DFT results

β-cristobalite silica (space group I-42d) ((110) biaxial strain, ε_∥ = +4.5%, ε_⊥ = 0) was studied in MACE-MPA-0 (machine-learned potential), where its energy relative to the unstrained cell equals 17.35 meV/atom and its mean in-plane stress, positive in tension equals 3.791 GPa.

Within PBEsol, ClCsF6 (space group R-3) is found to have a calculated smallest direct gap of 3.495 eV.

Within PBEsol, AgInSe2O8 (space group C2/m) (remark: without LO-TO splitting) is found to have a top optical phonon of 907 cm-1.

AlAsGaSb (space group Pmc21) (under biaxial strain of -0.5% in the (100) plane) was studied in HSE06 (remark: without LO-TO splitting), where its top optical phonon equals 360 cm-1.